Calculated properties

tetragonal potassium chlorostannate in P4/mnc, uniaxially strained by +3% along [001] | PBE0@PBE | calculated bandgap energy: 4.9 eV
Bi2Sb2Se3Te3 in Cm, biaxial ε_∥ = -3%, (001) plane | PBE+D3(BJ) | longest Bi bond length in the first coordination shell: 3.172 Å | out-of-plane strain ε_⊥ for the (001) orientation: 2.998 %
Cu3Ni in Pmm2 | WC (remark: doubtful) | average Fermi velocity: 4.405 10⁵ m/s
SiTiN2F2 in Cmmm | PBE+D3(BJ) | mean atomic volume: 11 A^3/atom